Calculated properties

We ran DFT-PBEsol on Cr on Ga's site in zinc-blende GaAs (F-43m) (neutral, 3 unpaired electrons) (remark: rough, as its electronic state depends on the k-points) and found that its distance from Cr to As (the 4 nearest As) is 2.41 Å and its stretching force constant between Cr and As (the 4 nearest As) is 6.6 eV/Å².